First-principles data

Formula; System; Theory; Remark; Result
W segregated at the fcc Rh Σ5 (210)[001] symmetric tilt GB; replacing Rh, 1.24 solute atoms per nm²; PBEsol + Landauer transport; "the same calculation in r2SCAN missed its lab check on pure metals' clean boundaries; may not be converged"; "increase in resistance-area product over the clean boundary 0.052 fΩ m²; area-normalized resistance 0.369 fΩ m²; mean electron reflection probability 46.4 %; area-normalised Landauer conductance, G/A 1.256 ×10¹⁵ S/m²"
RuAl (CsCl prototype) with Ru replaced by Cu at the Σ5 [001](310) STGB; areal solute density 1.18 atoms/nm²; r2SCAN + Landauer transport; "this method missed its lab check on pure metals' clean boundaries; the solute hardly binds there; the solute's site lies off the boundary plane; may not be converged"; "increase in resistance-area product over the clean boundary -0.24 fΩ m²; area-normalized resistance 2.16 fΩ m²; mean electron reflection probability 73.8 %; area-normalised Landauer conductance, G/A 0.3424 ×10¹⁵ S/m²"
O impurity in a Σ13 [-111](431) symmetric tilt boundary of BCC Mo; interstitial solute, areal density 3.95 nm⁻²; PBEsol + Landauer transport; "the same calculation in r2SCAN missed its lab check on pure metals' clean boundaries; may not be converged"; "increase in resistance-area product over the clean boundary 0.118 fΩ m²; area-normalized resistance 0.889 fΩ m²; mean electron reflection probability 52.1 %; area-normalised Landauer conductance, G/A 0.5864 ×10¹⁵ S/m²"
Mg impurity at the fcc Cu Σ9 (221)[1-10] symmetric tilt GB; replacing Cu, 5.21 solute atoms per nm²; LAK + Landauer transport; "the same calculation in r2SCAN missed its lab check on pure metals' clean boundaries; the solute changed the boundary's structure; may not be converged"; "increase in resistance-area product over the clean boundary -0.078 fΩ m²; area-normalized resistance 0.177 fΩ m²; mean electron reflection probability 16.8 %; area-normalised Landauer conductance, G/A 0.9473 ×10¹⁵ S/m²"
interstitial C at the (8 -9 1 12)/(3 2 -5 -18) asymmetric grain boundary (64°) of hcp Ru; 106 sites prescreened with a machine-learned potential, this one at rank 78 from the most stable, 0.8 solute atoms per square nanometre; LAK + Landauer transport; "the same calculation in r2SCAN missed its lab check on pure metals' clean boundaries; it moved off that site as it relaxed"; "increase in resistance-area product over the clean boundary 0.056 fΩ m²; area-normalized resistance 0.754 fΩ m²; mean electron reflection probability for incidence from the (8 -9 1 12) grain 55.7 %; mean electron reflection probability for incidence from the (3 2 -5 -18) grain 57.6 %; area-normalised Landauer conductance, G/A 0.7509 ×10¹⁵ S/m²"
Ni substitutionals on Si sites at the (011) TB in C54 TiSi2; 3.53 at./nm² of solute, a < b < c; LAK + Landauer transport; "the same calculation in r2SCAN missed its lab check on pure metals' clean boundaries; may not be converged"; "increase in resistance-area product over the clean boundary 1.13 fΩ m²; area-normalized resistance 1.94 fΩ m²; mean electron reflection probability 54.4 %; area-normalised Landauer conductance, G/A 0.2804 ×10¹⁵ S/m²"
Si on the Cu site at the (101)[010] symmetric tilt grain boundary of θ-CuAl2; areal solute density 1.08 atoms/nm²; LAK + Landauer transport; "the same calculation in r2SCAN missed its lab check on pure metals' clean boundaries; a lower structure of the clean boundary exists; the solute hardly binds there; the solute's site lies off the boundary plane; may not be converged"; "increase in resistance-area product over the clean boundary 0.080 fΩ m²; area-normalized resistance 0.756 fΩ m²; mean electron reflection probability 42.0 %; area-normalised Landauer conductance, G/A 0.5550 ×10¹⁵ S/m²"
Mg on the Al site at the Σ3 (112)[1-10] symmetric tilt grain boundary of CsCl-type NiAl; areal solute density 1.24 atoms/nm²; LAK + Landauer transport; "the same calculation in r2SCAN missed its lab check on pure metals' clean boundaries; may not be converged"; "increase in resistance-area product over the clean boundary 0.010 fΩ m²; area-normalized resistance 0.316 fΩ m²; mean electron reflection probability 24.8 %; area-normalised Landauer conductance, G/A 0.7858 ×10¹⁵ S/m²"
Ta at the [1-10]-tilt Σ11 (113) symmetric grain boundary in fcc Ir; replacing Ir, 1.17 solute atoms per nm²; LAK + Landauer transport; "the same calculation in r2SCAN missed its lab check on pure metals' clean boundaries; may not be converged"; "increase in resistance-area product over the clean boundary 0.079 fΩ m²; area-normalized resistance 0.377 fΩ m²; mean electron reflection probability 43.0 %; area-normalised Landauer conductance, G/A 1.141 ×10¹⁵ S/m²"
L1_2-Al3Sc Σ5(210)[001] STGB with interstitial O; areal solute density 2.68 atoms/nm²; LAK + Landauer transport; "the same calculation in r2SCAN missed its lab check on pure metals' clean boundaries; may not be converged"; "increase in resistance-area product over the clean boundary 0.62 fΩ m²; area-normalized resistance 2.18 fΩ m²; mean electron reflection probability 55.6 %; area-normalised Landauer conductance, G/A 0.2548 ×10¹⁵ S/m²"
B substituting for Si at the Σ11 (113)[1-10] symmetric tilt grain boundary in fluorite CoSi2; 2.13 solute atoms per nm²; LAK + Landauer transport; "the same calculation in r2SCAN missed its lab check on pure metals' clean boundaries; may not be converged"; "increase in resistance-area product over the clean boundary -0.35 fΩ m²; area-normalized resistance 1.72 fΩ m²; mean electron reflection probability 57.7 %; area-normalised Landauer conductance, G/A 0.3364 ×10¹⁵ S/m²"
carbon as an interstitial impurity at the asymmetric 35.4° Σ27 boundary (1 -4 1)∥(-11 -4 5) of bcc tungsten; 77 sites prescreened with a machine-learned potential, this one at rank 3 from the most stable, 0.78 solute atoms per square nanometre; LAK + Landauer transport; "the same calculation in r2SCAN missed its lab check on pure metals' clean boundaries; the solute changed the boundary's structure"; "increase in resistance-area product over the clean boundary 0.090 fΩ m²; area-normalized resistance 1.75 fΩ m²; mean electron reflection probability for incidence from the (1 -4 1) grain 57.5 %; mean electron reflection probability for incidence from the (-11 -4 5) grain 55.8 %; area-normalised Landauer conductance, G/A 0.3246 ×10¹⁵ S/m²"